DFT results

* oxygen vacancy near the interface between Al₂O₃ and In-terminated InP(001), 1.1 Å into the amorphous Al2O3 from interface 1, the upper cation-terminated (001) face of InP against Al2O3, total charge +1, reaction: H in the O vacancy → the vacancy + H on a nearby anion: HISS (remark: one path at one site in one model; not checked against measurements) E_a (forward) 0.92 eV
* amorphous indium zinc oxide with an atomic In:Zn ratio of 1:2, O atom (bonded to 1 In and 4 Zn; 3.13 Å from the defect) at an O vacancy (charge 0; the missing O was bonded to 2 In and 2 Zn; nearest metals Zn at 1.7 Å, In at 2.1 Å, In at 2.1 Å, Zn at 2.7 Å and Zn at 3.3 Å): r²SCAN (remark: not checked against measurements; a learned potential made the glass; it may ionize in a larger cell; with the core hole its sign may differ) initial-state O 1s binding energy relative to the average for oxygen in the defect-free film -0.10 eV, initial-state O 1s core-level shift (CLS) from the same atom's binding energy in the pristine structure 0.00 eV
* β-Si3N4(0001) with 6.0 NH2 and 6.0 NH per nm², etch step (*N)2(*NH)SiCl + HCl(g) + H2O(g) → (*N)(*NH)SiCl2 + *NH + H2O(g) (HCl breaking the Si-N back bond (to *N), with H2O as the proton's relay), 1.50 nm² cell: rev-vdW-DF2//r2SCAN+rVV10 (remark: not checked against measurements; a better way to the gas may need less) energy required to desorb the volatile reaction product 0.46 eV
* Al(EtCp) adsorbed on Al/Ru-terminated RuAl(110): detailed balance with unit sticking on RPBE//rev-vdW-DF2 (remark: the same calculation in rev-vdW-DF2 missed its lab check on binding energies) log10 of the rate constant for desorption in s⁻¹ at 200 °C -3.6, log10 of the rate constant for desorption in s⁻¹ at 300 °C 0.1, log10 of the rate constant for desorption in s⁻¹ at 400 °C 2.7
* tetragonal titanium aluminide [P4/mmm], bound Br–vacancy pair, with the vacancy on the Ti site,, Br adjacent to 4 Ti and 8 Al, including the cost of creating the Ti vacancy, relative to gas-phase Br₂ and pure titanium: PBEsol on rescaled r2SCAN geometries (remark: not checked against measurements; run without spin, though r2SCAN would give the crystal moments) solution energy without ZPE correction 1.67 eV, dissolution energy with r2SCAN zero-point correction 1.68 eV
* reaction Ni(dmap)2* → Ni(CH3N(CH3)CHCH(CH3)O)(dmap)* + H* on Ni/Si-terminated NiSi(111) precovered with 2.6 Si per nm², 1.54 nm² cell, dmap: 1-dimethylamino-2-propoxide: RPBE//rev-vdW-DF2 (remark: the clean surface was searched harder than the layer; it binds differently on the clean surface) E_TS(covered) − E_TS(clean), both relative to the gas phase 2.27 eV
* clean wurtzite ZnO(101̄0), ordered monolayer of the sulfonic acid C18H38O3S (R-SO3H → RSO3* + H*, R = octadecyl, H* on a surface anion): r2SCAN+rVV10 on rev-vdW-DF2 geometries (remark: not checked against measurements; a small difference, which magnifies errors) differential reaction energy per molecule from 2.39 to 2.98 molecules/nm² (negative = favorable) -4.2 eV, differential reaction energy per molecule from 2.98 to 3.98 molecules/nm² (negative = favorable) -3.9 eV
* bare Ru(0001), band of the antisymmetric W-C stretch of C bonded to O and W (one mode per cell) at the reacting site after the step W(CO)6 → W(CO)5* + CO*, 1.0 nm² cell: PBEsol (remark: not checked against measurements; the product may have lower forms) I_IR per cell (E ⊥ surface) 0.4 km/mol